Calculated properties

PBE0-D3(BJ) on r2SCAN+rVV10 geometries gives the reaction Zn-O + H2 → Zn-H + H-O of one molecule with one Zn-O bond in InGaZnO4 in the amorphous state (at one 1.99 Å bond picked for a low product, with the attacked Zn bonded to 4 O, and the leaving O to 1 Ga, 1 Zn and 1 In at angles of 100° and 116° to the bond) (remark: the same calculation in r2SCAN+rVV10 missed its lab check on reaction energies; a learned potential made the glass; other bonds change too; the search is unsure in glasses with a metal; reducing the cations instead may be far more favourable; includes a lasting rearrangement of the glass) an energy of the product minus that of the free molecule plus the empty glass of -0.36 eV.